Computed values

Compound	Symmetry	Method	Remark	Enthalpy of mixing ΔH_mix from the Pmn21 end members CdBeSSe and CdMgSSe [meV/atom]
BeCd2MgS2Se2	Pm	r²SCAN+D3(BJ)	doubtful: it includes the strain energy of another functional's geometry	18.75